Formula & Space group & Functional & Formation enthalpy [eV atom⁻¹] \\
\hline
Ir$_{4}$CeLa & F-43m & r2SCAN & -0.79 \\